Simulation summary

r²SCAN run on Ni4Mo11N16 (P3m1, trigonal) finished: elastic shear modulus = 168 GPa, modulus of elasticity = 424 GPa
r²SCAN run on ScInN2 (P-3m1, trigonal) finished: E_form = -1.04 eV per atom
r²SCAN run on V5B4 (I4/mmm, tetragonal) finished: total magnetic moment per atom = 0.00 μB per atom
r2SCAN+rVV10 run on Ta2S5 (Immm) finished: E_form = -0.83 eV per atom
r2SCAN+rVV10 run on SrC3 (P21/c, monoclinic) finished: crystal density = 3.38 g/cm^3, energy relative to competing phases = -6 meV atom⁻¹, cohesive energy per atom = 6.41 eV per atom, total density of states (TDOS) at EF = 0.12 per eV per atom
r2SCAN+rVV10 run on YC (Pccn) finished: E_form = -0.44 eV per atom
r²SCAN run on CaZn11 (Pm-3m, cubic) finished: calculated VBM–CBM gap = 0.00 eV
r2SCAN+rVV10 run on CuTiSbS4 (P4122, tetragonal) finished: E_form = -0.84 eV per atom
r²SCAN run on TaNbSi2N6 (Pmm2, orthorhombic) finished: average volume per atom = 14.1 Å³ per atom
r2SCAN+U run on Mn2Fe4O3(PO4)3 (C2/c) finished: maximum local moment m_max = 4.16 Bohr magnetons, magnetisation μ0M = 0.00 T, ferromagnetic stabilization energy relative to the lowest competing magnetic order = -56 meV per magnetic atom
r²SCAN run on ZrNbAl (Pmm2, orthorhombic) finished: average volume per atom = 18.8 Å³ per atom
r²SCAN run on Mg3Hf5B8 (P-6m2, hexagonal) finished: E_form = -0.79 eV per atom
r²SCAN run on SrAg3GaSe4 (C2/c, monoclinic) finished: average volume per atom = 23.6 Å³ per atom
r²SCAN run on ZrFe3Co8Al4 (I4/mmm), (110) surface finished: γ_surf = 2.35 J/m2
r2SCAN+U run on CoO (P42/mnm, tetragonal) (remark: not an altermagnet) finished: degree of spin polarisation of a current flowing in the best direction = 0.00 %, maximal altermagnetic spin-splitting energy = 0.00 eV, mean altermagnetic spin-splitting energy ⟨ΔE⟩ = 0.000 eV
r2SCAN+U+rVV10 run on BiFe3O6 (R-3, rhombohedral) finished: crystal density = 6.34 g/cm^3, energy relative to competing phases = 71 meV atom⁻¹
r²SCAN run on Sr2Th4H13 (Pmm2), (110) surface finished: γ_surf = 0.88 J/m2
r2SCAN+U run on Sr2YGaO5 (Cc) finished: average volume per atom = 13.7 Å³ per atom
r²SCAN run on ScTi2Mn (P4/nmm, tetragonal) (remark: the magnetic order is undecided) finished: maximum local moment m_max = 0.64 Bohr magnetons, magnetisation μ0M = 0.37 T, spin polarization ratio at the Fermi energy (absolute value) = 56 %
r²SCAN run on Al4Si3 (R3, rhombohedral) finished: average volume per atom = 14.9 Å³ per atom
r²SCAN run on BaGe2 (P4332, cubic) finished: total magnetic moment per atom = 0.00 μB per atom
r2SCAN+U run on BaFe2TiO6 (Cm) (remark: the magnetic order is undecided) finished: maximum local moment m_max = 3.92 Bohr magnetons, magnetisation μ0M = 0.36 T, ferromagnetic stabilization energy relative to the lowest competing magnetic order = -217 meV per magnetic atom
r2SCAN+U run on CrTi2O6 (I41md, tetragonal) (remark: not an altermagnet) finished: degree of spin polarisation of a current flowing in the best direction = 0.00 %, maximal altermagnetic spin-splitting energy = 0.00 eV, mean altermagnetic spin-splitting energy ⟨ΔE⟩ = 0.000 eV
r²SCAN run on ZnPd2SiO5 (P2/m, monoclinic) finished: E_form = -1.53 eV per atom
r²SCAN run on TiMo3Sn2 (P4/mmm, tetragonal) finished: E_form = 0.12 eV per atom
r2SCAN+U run on Ga2CrO5 (P-1, triclinic) finished: E_form = -2.02 eV per atom
r²SCAN run on orthorhombic Fe3B (Pnma) finished: average volume per atom = 9.9 Å³ per atom
r2SCAN+U run on Y2VMoO6 (R3) finished: B0 = 163 GPa
r2SCAN+rVV10 run on Ta3Bi5 (P6/mmm, hexagonal) finished: average volume per atom = 27.7 Å³ per atom
r2SCAN+rVV10 run on CuFeVSe4 (Imma, orthorhombic) finished: average volume per atom = 19.4 Å³ per atom
r2SCAN+U run on CoF2 (Fm-3m) finished: crystal density = 5.21 g/cm^3, energy relative to competing phases = 36 meV atom⁻¹; vs experiment: CoF2 (P42/mnm): density = 4.46 g/cm³ (298 K)
r²SCAN run on ScSi (Cmcm, orthorhombic) finished: average volume per atom = 19.3 Å³ per atom